Relaxed structures from a DFT study of the gas-phase protolysis Co(tmeda)Cl2 + (CH3)3CNH2 → Co((CH3)3CNH)(tmeda)Cl + HCl; tmeda: tetramethylethylenediamine

They can include metastable forms and fragments. Learned potentials proposed many of the starting structures.

A free molecule (10 C, 1 Cl, 1 Co, 26 H and 3 N atoms, quartet), relaxed in ωB97X-D3(BJ):
41
pbc="F F F"
Co -0.798 -0.315 0.037
C -1.592 3.153 1.394
H -2.498 2.537 1.289
H -1.836 4.192 1.115
H -1.298 3.149 2.458
C -0.461 2.576 0.526
C 0.796 3.452 0.67
H 1.611 3.052 0.044
H 0.607 4.498 0.374
H 1.145 3.452 1.716
C -0.916 2.571 -0.939
H -0.114 2.194 -1.594
H -1.804 1.929 -1.068
H -1.178 3.584 -1.281
N -0.165 1.2 0.924
H -0.012 1.173 1.926
C 0.63 -1.578 2.391
H -0.171 -1.182 3.031
H 1.127 -2.413 2.921
H 1.356 -0.773 2.21
N 0.054 -2.015 1.116
C -0.981 -3.031 1.354
H -1.42 -3.356 0.403
H -1.794 -2.59 1.945
H -0.559 -3.903 1.891
C 1.098 -2.524 0.208
H 2.021 -1.96 0.399
H 1.322 -3.587 0.42
C 0.687 -2.366 -1.25
H -0.255 -2.904 -1.432
H 1.459 -2.809 -1.909
N 0.455 -0.951 -1.598
C 1.711 -0.189 -1.632
H 1.498 0.841 -1.943
H 2.431 -0.64 -2.342
H 2.157 -0.133 -0.632
C -0.232 -0.853 -2.894
H -0.435 0.203 -3.116
H 0.386 -1.28 -3.707
H -1.194 -1.377 -2.834
Cl -2.838 -1.026 -0.59

The reactants' complex (10 C, 2 Cl, 1 Co, 27 H and 3 N atoms, quartet), relaxed in ωB97X-D3(BJ):
43
pbc="F F F"
Co 0.061 0.095 0.356
C 2.206 0.316 2.711
H 1.396 0.13 3.431
H 2.544 -0.647 2.316
H 3.038 0.824 3.235
N 1.691 1.153 1.617
C 1.294 2.448 2.188
H 2.17 2.957 2.636
H 0.533 2.283 2.958
H 0.837 3.094 1.432
C 2.724 1.326 0.586
H 3.558 1.953 0.96
H 3.129 0.331 0.353
C 2.139 1.956 -0.668
H 2.939 2.166 -1.401
H 1.671 2.917 -0.419
N 1.103 1.094 -1.275
C 1.725 0.087 -2.151
H 2.21 0.572 -3.019
H 0.96 -0.614 -2.509
H 2.459 -0.5 -1.588
C 0.158 1.909 -2.054
H -0.58 1.253 -2.536
H 0.68 2.482 -2.843
H -0.378 2.592 -1.382
Cl 1.27 -1.863 0.497
Cl -1.515 1.664 1.029
C -3.84 -1.787 -0.772
H -3.877 -1.778 -1.874
H -4.297 -0.855 -0.4
H -4.455 -2.63 -0.42
C -2.396 -1.922 -0.272
C -1.772 -3.218 -0.792
H -0.722 -3.293 -0.478
H -2.324 -4.086 -0.4
H -1.819 -3.261 -1.894
C -2.359 -1.875 1.257
H -1.329 -2.018 1.619
H -2.983 -2.68 1.676
H -2.734 -0.91 1.629
N -1.588 -0.775 -0.798
H -2.161 0.066 -0.771
H -1.364 -0.959 -1.771
